DFT-PBEsol predicts that monoclinic TiMo₂SnTe₈ (space group C2/m) has an E_f of -0.23 eV per atom.